r2SCAN-L predicts that NiPd2Si4 (space group C2/m) (remark: doubtful: it includes the strain energy of another functional's geometry) has a heat of formation of -0.22 eV/atom.
DFT-LDA predicts that the V2IrTe6(110) surface (space group C2/m) (thickness t = 7.7 Å) (remark: doubtful: it includes the strain energy of another functional's geometry) has a surface energy of 1.03 J/m2.
HSE12s gives the (10-10) surface of Nb4W3Mo2 (space group P-3m1) (15.6 Å film) a D(E) averaged from about 0.2 eV below to about 0.2 eV above EF of 0.644 states/eV per atom.
r²SCAN gives TiSi3TaC5 (space group P3m1) an a-axis length of 3.186 Å and a unit-cell parameter c of 13.27 Å.
r²SCAN gives Zr substituting for Ti in TiTaN (space group P3m1) (11.1% Zr) a D(E) averaged from about 0.4 eV below to about 0.4 eV above EF of 0.278 states/eV per atom.
r²SCAN predicts that Mo substituting for Co in Co2B (space group I4/mcm) (1 in 16) has a D(E) averaged from about 0.4 eV below to about 0.4 eV above EF of 0.712 states/eV per atom, a spin polarization around the Fermi energy of -44.96 %, a net spin magnetization integrated over the cell of 17.64 μ_B and a largest local magnetic moment (spin contribution) of 1.557 μ_B.
GGA-PBEsol predicts that Ni6Co8AlRu (space group I4/mmm) has an energy relative to the composition-weighted average of Ni3Co4Al and Ni3Co4Ru in their P4/mmm forms of -9.450 meV/atom.
r²SCAN gives Ce2Ni2Sn (space group Immm) a total magnetic moment per atom of 0.24 μB per atom.
GGA-PBEsol predicts that CuPdAu10 (space group C2/m) has a volume per atom of 16.3 Å3/atom.
PBEsol+DMFT predicts that Y substituting for Cr in Cr2GaC MAX phase (space group P63/mmc) (1 in 16) has a maximum dynamically screened moment of a d shell in the paramagnetic state of 0.817 μ_B and a maximum short-time (τ = 0) d-shell moment of 2.124 μ_B.
r²SCAN predicts that a Ru_{Fe} center (next to 6 Fe and 2 Mn) in MnFe4Co2 (space group Fmm2) (12.5% Ru substitution) (remark: doubtful) has a D(E) averaged from about 0.4 eV below to about 0.4 eV above EF of 0.588 states/eV per atom, a spin polarization around the Fermi energy of -17.72 %, a net spin magnetization integrated over the cell of 30.31 μ_B and a largest local magnetic moment (spin contribution) of 3.291 μ_B.
TM predicts that a neutral Sn_{i} center in SnGe2SiSe8 (space group P-4) (48-atom supercell, elemental reference states) (remark: doubtful: it includes the strain energy of another functional's geometry) has a ΔEf of 0.40 eV.
DD-RSH-CAM predicts that Ga5AlAs4Sb2 (space group Pmm2) (remark: doubtful: the k-mesh, or the interpolation on it, may be too coarse) has a computed maximum bandgap in the neighbourhood of the Fermi energy of 1.011 eV and a computed E_gap (HOMO-LUMO) of 1.011 eV.
HSEsol predicts that Hf3Ru2Ir (space group P4/mmm) has a D(E) averaged from about 0.4 eV below to about 0.4 eV above EF of 0.383 states/eV per atom.
GGA-PBEsol predicts that the Mn4FePtNi4(110) surface (space group P4/m) (thickness t = 4.7 Å) has a surface energy of 2.27 J/m2.
r²SCAN gives a neutral Va_{Pu} center in cubic Laves phase PuPt2 (24-atom supercell, Pt-rich conditions) (remark: doubtful: it includes the strain energy of another functional's geometry) a ΔEf of -0.64 eV.